Computed values

According to DFT-r2SCAN, Pd$_2$Ca$_5$ [C2/c, no. 15] has a ħΩ_p of 2.8 eV, a ⟨v_F²⟩^(1/2) of 0.38 ×10⁶ m/s, a sum of the spin-up and spin-down DOS at the Fermi energy of 0.63 per eV per atom, an electron–phonon coupling constant λ of 0.20, a transport EPC parameter of 0.19 and a λ$_{tr}$-weighted median phonon energy of 9.3 meV. According to HSE06+SOC, conduction-band electrons in Ba$_6$AsP$_3$ [R3, no. 146] has a Seebeck coefficient at 600 K and a carrier concentration of 1e+18 cm⁻³ of -424 uV/K, a Seebeck coefficient at 600 K and a carrier concentration of 1e+19 cm⁻³ of -232 uV/K and a Seebeck coefficient at 600 K and a carrier concentration of 1e+20 cm⁻³ of -83 uV/K. At the DFT-r2SCAN level, SrBe3O4 [P-62c] (at 600 K) shows a κ$_L$ ∥ a (within one 100 nm grain) of 5.2 W/m·K, a lattice thermal conductivity κ$_L$ of an individual 100 nm crystallite along the b axis of 5.2 W/m·K and a single-grain lattice thermal conductivity κ$_l$ (c axis, 100 nm grain) of 4.4 W/m·K. At the r2SCAN+rVV10 and r2SCAN level, Sn$_2$ZnNa$_2$S$_6$ [Fdd2, no. 43] shows a wavenumber ν̃ of the most intense IR line of 370 1/cm, an integrated intensity of the strongest infrared absorption band of 354 km/mol, a total infrared absorption intensity of 2745 km/mol and a maximum polar-mode LO frequency ω$_{LO}$ of 396 1/cm.